a Si vacancy near the interface of pseudomorphic Si0.75Ge0.25 on Si(001) (0.7 Å into the Si0.75Ge0.25 from interface 1, at a site bonded to 1 Ge + 3 Si) was studied in TASK (remark: one site in one model; shallow levels aren't counted), where its thermodynamically stable charge state for E_F at the Si0.75Ge0.25 valence band maximum equals 0.00 e and its stable defect charge state at E_F = E_C of Si0.75Ge0.25 equals -2 e.

a lone Ga adatom on pristine Si(100) (asymmetric dimers, p(2×2) periodicity) was studied in transition-state theory on PBEsol with r²SCAN+rVV10's prefactor (remark: the same calculation in r2SCAN+rVV10 missed its lab check on barriers; the search for paths was incomplete; a saddle lies slightly off the traced path), where its per-path rate constant for hopping in the lowest-barrier direction at 25 °C equals 260000 s⁻¹, its per-path rate constant for hopping in the lowest-barrier direction at 100 °C equals 7.4e+06 s⁻¹, its per-path rate constant for hopping in the lowest-barrier direction at 250 °C equals 3.3e+08 s⁻¹ and its per-path rate constant for hopping in the lowest-barrier direction at 400 °C equals 2.7e+09 s⁻¹.

Within transition-state theory on HSE06-D3(BJ)//r²SCAN+rVV10, the reaction [C5H7O2]* + HfCp(OMe)3 → OMe* + [C5H7O2]Hf(C5H5)(OMe)2 (HfCp(OMe)3 = (cyclopentadienyl)trimethoxohafnium) at a full inhibitor layer of acetylacetone (enol) (bound by Hacac + NH2* → C5H7O2* + NH3; 3.4 per nm²), less one molecule per cell, on amorphous Si3N4 surface with 4.3 NH2 nm⁻² and 4.3 NH nm⁻² (1.16 nm² cell, gas at 10 Pa) (remark: not checked against measurements; an unconfirmed saddle; its edge-sharing tetrahedra may be unusually reactive; one patch of a glass that a learned potential made; the slab has a lower form; with estimated vibrations) is found to have a log k (base 10, k in s⁻¹) for the surface reaction from the adsorbed state at 250 °C of -14.6.

The Si_Zn defect in tetragonal Zn2SnO4 (zinc orthostannate) (P4_122, #91) (on the 4c site with 4 O neighbours at a mean 1.99 Å) was studied in DD-RSH-CAM (remark: a further charge may be stable), where its highest thermodynamically stable charge state equals 2 e and its minimum stable charge q_min equals 0.00 e.

the gas-phase dissociation Ir(CO)(CNMe) → Ir(CNMe) + CO (CNMe: methyl isocyanide) was studied in ωB97M-V//ωB97X-D3(BJ) (remark: not checked against measurements), where its bond cleavage energy at 0 K equals 2.23 eV.

WF6 on substrate-free graphene (coverage 0.77 per nm², intact) was studied in r²SCAN+rVV10, where its smallest interatomic distance between non-bonded adsorbate W and surface C atoms equals 4.01 Å and its maximum change in W–F bond length upon adsorption equals 0.013 Å.

orthorhombic AlCu3 (Pmmn, #59) (stoichiometric crystal, with the a axis shorter than b) was studied in PBEsol + transition-state theory with r²SCAN vibrations (remark: the same calculation in r2SCAN missed its lab check on diffusion in compounds; leaves out a mechanism that could be faster; a lower path may exist), where its activation energy for net-transport (non-tracer) diffusion of Cu along the c axis at 300 °C equals 1.99 eV, its base-10 logarithm of the net-transport diffusion coefficient of copper along [001], as distinct from its tracer value, in cm²/s at 100 °C equals -28.2, its base-10 logarithm of the net-transport diffusion coefficient of copper along [001], as distinct from its tracer value, in cm²/s at 300 °C equals -18.8 and its base-10 logarithm of the net-transport diffusion coefficient of copper along [001], as distinct from its tracer value, in cm²/s at 400 °C equals -16.2.

Within detailed balance with unit sticking on RPBE//rev-vdW-DF2, the Si-terminated MoSi2(10-11) slab (hexagonal bulk structure) with MoO2Cl2 adsorbed (remark: the same calculation in rev-vdW-DF2 missed its lab check on binding energies) is found to have a log10 k_des(200 °C) in s⁻¹ of 2.3, a log10 k_des(300 °C) in s⁻¹ of 5.0 and a log10 k_des(400 °C) in s⁻¹ of 6.9.

The F_i defect in trigonal Ta2N (ditantalum nitride) (P-31m, #162) (under 1 bar each of HF and H2, if no compound forms) was studied in RPBE on rescaled r²SCAN geometries (remark: not checked against measurements), where its base-10 logarithm of the solid solubility of fluorine at 100 °C in atoms per matrix atom equals -45.4, its base-10 logarithm of the solid solubility of fluorine at 400 °C in atoms per matrix atom equals -27.5 and its base-10 logarithm of the solid solubility of fluorine at 800 °C in atoms per matrix atom equals -19.1.

one Pd atom on free-standing monolayer h-BN with a single B vacancy whose 3 rim atoms are replaced by O (where it lands) was studied in r²SCAN+rVV10 (remark: this method missed its lab check), where its out-of-plane distance from the center plane of the sheet equals 2.08 Å.

Within LAK on r²SCAN geometries, an O atom (bonded to 1 In and 3 Zn; 3.04 Å from the defect) at an O vacancy holding one H (charge +1; as H on metal; the missing O was bonded to 1 In, 1 Ga and 2 Zn; nearest metals Ga at 1.8 Å, Zn at 2.0 Å, In at 2.1 Å, Zn at 2.7 Å and Zn at 3.0 Å) in amorphous In-Ga-Zn oxide (In:Ga:Zn = 5:1:6) (remark: such values missed their lab check; a learned potential made the glass) is found to have a C_Q(¹⁷O) of 1.41 MHz.

Vacancy-mediated migration of Hf in cubic NiAl (nickel monoaluminide) (Pm-3m, #221) (on Al's site, paired with a vacancy of Al) was studied in r2SCAN meta-GGA (remark: not checked against measurements), where its vacancy–solute binding energy, positive for attraction equals 0.46 eV.

Within ωB97M-V/SMD//B3LYP-D4, the cleavage of the Si(OH)-Si bond beneath the dimer of the H-capped Si9 cage model of Si(100) by HF2⁻ in water (3 further explicit waters, etchant at 1 mol/L, associative path) (remark: this method missed its lab check) is found to have an E_elec(PC) rel. to isolated reactants of -133.6 kJ/mol.

cyclo[C(CHCH)CHCHCHCHCH]* + * → cyclo[C(CHC)CHCHCHCHCH]* + H* over Ru(0001) was studied in r²SCAN+rVV10//rev-vdW-DF2 (remark: the same calculation in rev-vdW-DF2 missed its lab check), where its intrinsic activation energy of the surface step, from the adsorbed reactant equals 0.35 eV.

Within PBE0-D3(BJ)/SMD//B3LYP-D4, the reaction in water of the HF2⁻ anion with the silicon nitride model compound Si(NH2)3-N(SiH3)2 to break the Si–N bond (3 further explicit waters, etchant at 1 mol/L, associative path) (remark: this method missed its lab check; probably overstates the barrier, as another protonated group would leave first; ωB97M-V's Si-N barriers are far below those from measured etch rates) is found to have an effective activation Gibbs energy at 25 °C (maximum rise above the lowest preceding minimum, reactants included) of 81.1 kJ/mol and a log10(k_Eyring/s⁻¹) per bond at 25 °C with 1 mol/L etchant of -1.4.

Within CCSD(T)//ωB97X-D3(BJ), dissociative ionization of gas-phase GeHF3 by electron impact to give GeF3⁺ + H + 2e⁻ (remark: not checked against measurements) is found to have a minimum energy thermochemically required for the reaction at 0 K of 13.75 eV.